First-principles data

* MoO3 (amorphous, OH: 4.1 nm⁻², Mo native oxide model) vs SiO2 (amorphous, OH: 4.1 nm⁻²), initial uptake of MoOCl4 with no inhibitor, P_prec = 10 Pa: transition-state theory on optB88-vdW//r2SCAN+rVV10 (no better than guessing on published processes) (remark: r2SCAN+rVV10 missed its lab check on sticking probabilities; first steps on ideal surfaces, not a film's selectivity; one patch of a glass that a learned potential made; the limits are for a further step that takes 1 s or no time; the slab has a lower form; this approach missed its lab check on selectivity; uptake on oxidised Mo is rough) lower limit of log10 of the uptake rate on oxidized Mo over that on SiO2 at 250 °C -7.5, lower limit of log10 of the uptake rate on oxidized Mo over that on SiO2 at 400 °C -8.7, lower limit of log10 of the uptake rate on oxidized Mo over that on SiO2 at 550 °C -9.4, upper bound of the log10 uptake-rate ratio of oxidised Mo to SiO2 at 250 °C -1.9, upper bound of the log10 uptake-rate ratio of oxidised Mo to SiO2 at 400 °C -1.4, upper bound of the log10 uptake-rate ratio of oxidised Mo to SiO2 at 550 °C -1.0